First-principles data

At the GAM level, a neutral vacant O site (site 2 of 3) in CoGeO₃ [C2/c] (40 atoms/cell) shows a net spin moment of the cell of 24 μB and a largest spin moment on one atom of 2.642 μB. At the PBEsol level, an As substitutional on O in 3R delafossite CuO₂Y (sublattice concentration 1/14) shows a net spin moment of the cell of 1 μB and a largest spin moment on one atom of 0.206 μB. At the r2SCAN level, an Au substitutional on Zn (site 2 of 2) in CdHgS₃Zn [Pmm2] (sublattice concentration 1/4) (remark: doubtful) shows a net spin moment of the cell of 0.111 μB and a largest spin moment on one atom of 0.027 μB. At the r2SCAN+rVV10 level, an Al substitutional on Hf in HfS₃ [P2₁/m] (sublattice concentration 1/8) shows a net spin moment of the cell of 1 μB and a largest spin moment on one atom of 0.145 μB. At the HSE06 level, neutral interstitial Al in AlCCrTa [P6̄m2] (32 atoms/cell) (remark: doubtful) shows a net spin moment of the cell of 15.84 μB. At the LDA level, a neutral Cd vacancy (site 2 of 6) in Cd6SeTe5 [P3m1] (36-atom cell) (remark: doubtful) shows a net spin moment of the cell of 0.137 μB and a largest spin moment on one atom of 0.015 μB. At the r2SCAN level, a neutral vacant Bi site in BiNaO₆Sc₂ [R3] (40 atoms/cell) shows a net spin moment of the cell of 5 μB and a largest spin moment on one atom of 0.774 μB. According to r2SCAN+D3(BJ)-ATM, a P substitutional on O (4-fold site) in AuO₂Sr [C2/m] (sublattice concentration 1/12) has a net spin moment of the cell of 1 μB and a largest spin moment on one atom of 0.363 μB. At the WC level, O substituting for F (site 2 of 5) in CsBC2F8 [P21/m] (1 in 16) shows a net spin moment of the cell of 1 μB and a largest spin moment on one atom of 0.346 μB. At the LDA level, a Sb substitutional on Ti in Ge₃O₈Ti [Pmmm] (sublattice concentration 1/4) shows a net spin moment of the cell of 0.926 μB and a largest spin moment on one atom of 0.422 μB. According to r2SCAN, a neutral O vacancy (next to 3 Mg and 3 Ni) in Mg5Ni3O8 [R-3m] (32-atom cell) (remark: doubtful: the moment doesn't fit the electron count, so bands are partly filled on this k-mesh) has a net spin moment of the cell of 10.88 μB and a largest spin moment on one atom of 1.638 μB. At the r2SCAN level, W substituting for Mo in CsVMo2O8 [P-3] (1 in 6) shows a net spin moment of the cell of 6 μB and a largest spin moment on one atom of 1.519 μB. At the r2SCAN level, a neutral vacant Cl site in ClH₂LuO₂ [P2₁/m] (24 atoms/cell) shows a net spin moment of the cell of 1 μB and a largest spin moment on one atom of 0.055 μB. According to HLE17, a Fe substitutional on Mo (site 3 of 4) in ordered MoS₀.₅Se₁.₅ [Pmm2] (sublattice concentration 1/8) has a net spin moment of the cell of 2.006 μB and a largest spin moment on one atom of 2.739 μB. According to LDA, a Ni substitutional on Co in Co₃CuS₈ [R3̄] (sublattice concentration 1/6) (remark: doubtful) has a net spin moment of the cell of 0.002 μB. According to r2SCAN, a neutral vacant Si site (site 1 of 4) in H-type La₂O₇Si₂ (44 atoms/cell) has a net spin moment of the cell of 2 μB and a largest spin moment on one atom of 0.662 μB. At the N12 level, a F substitutional on O (2-fold site) in LiNbO₃ [Pm] (sublattice concentration 1/18) (remark: doubtful) shows a net spin moment of the cell of 0.338 μB and a largest spin moment on one atom of 0.052 μB. According to PBEsol, a F substitutional on O (4-fold site) in M-type GdO₄Ta (doped with 6.25% fluorine) has a net spin moment of the cell of 27 μB and a largest spin moment on one atom of 6.780 μB. At the r2SCAN+rVV10 level, a neutral vacant K site (next to 1 Cl and 5 H) in ClH₃K₄ [Cmmm] (48 atoms/cell) shows a net spin moment of the cell of 1 μB and a largest spin moment on one atom of 0.145 μB. At the r2SCAN+rVV10 level, a neutral vacant F site (site 4 of 4) in CdF₇TlZr [Cmcm] (40 atoms/cell) shows a net spin moment of the cell of 1 μB. At the PBEsol level, Br substituting for Cl (3-fold site) in Na2Mn3Cl8 [R-3m] (1 in 16) shows a net spin moment of the cell of 30 μB and a largest spin moment on one atom of 4.331 μB. At the HSE06 level, a neutral vacant Si site in BaSiSr [F4̄3m] (24 atoms/cell) shows a net spin moment of the cell of 2 μB and a largest spin moment on one atom of 0.021 μB. According to r2SCAN, I substituting for Te (next to 2 In, 1 La and 3 Sr) in Sr2LaInTe4 [P2/m] (1 in 16) (remark: doubtful) has a net spin moment of the cell of 0.155 μB and a largest spin moment on one atom of 0.025 μB. At the WC level, Ni substituting for Rh (site 2 of 2) in Rh3In [I4/mmm] (16.7% Ni) (remark: doubtful: the smearing may have much effect on the result) shows a net spin moment of the cell of 0.000 μB and a largest spin moment on one atom of 0.000 μB. According to r2SCAN+rVV10, a neutral vacant S site (site 8 of 9) in Hf₃S₉SeZr₂ [P3m1] (45 atoms/cell) (remark: doubtful) has a net spin moment of the cell of 0.000 μB and a largest spin moment on one atom of 0.000 μB. At the PBEsol level, a Na substitutional on Ge in α-cristobalite GeO₂ (sublattice concentration 1/8) shows a net spin moment of the cell of 1 μB and a largest spin moment on one atom of 0.417 μB. At the PBEsol level, a neutral In-on-P antisite (site 1 of 3) in AlIn₅P₄Sb₂ [Pmm2] (24 atoms/cell) (remark: doubtful) shows a net spin moment of the cell of 0.321 μB and a largest spin moment on one atom of 0.037 μB. According to PBEsol, substitutional Zr in β-Co (sublattice concentration 1/27) (remark: doubtful) has a net spin moment of the cell of 39.33 μB. According to DD-r2SCANH, a neutral vacant vanadium site in Mg₃O₄V [Pm3̄m] (32 atoms/cell) has a net spin moment of the cell of 1.002 μB. At the r2SCAN level, a C substitutional on N (site 5 of 7) in Hf₅N₇VZr [R3m] (doped with 4.76% carbon) (remark: doubtful) shows a net spin moment of the cell of 5.525 μB. At the PBEsol level, O substituting for N (site 3 of 6) in ScAl2B3N6 [Cm] (5.56% O) shows a net spin moment of the cell of 1 μB and a largest spin moment on one atom of 0.126 μB. According to r2SCAN, neutral interstitial As in AsSr₂ [I4/mmm] (30 atoms/cell) (remark: doubtful) has a net spin moment of the cell of 0.078 μB and a largest spin moment on one atom of 0.054 μB.